DFT results

$\mathrm{As_{Te}}$ (3-fold site) in In$_2$Te$_3$ (diindium tritelluride) (Cm) (1 out of 21) was studied in SevenNet-l3i5+D3(BJ) (machine-learned potential), where its substitution energy E$_{sub}$ equals 0.55 eV.
Ti substituting for Sc in Sc2CoAl8 (P4/mmm) (1 in 8) was studied in optB86b-vdW (remark: doubtful: it includes the strain energy of another functional's geometry), where its substitution energy E$_{sub}$ equals 0.43 eV.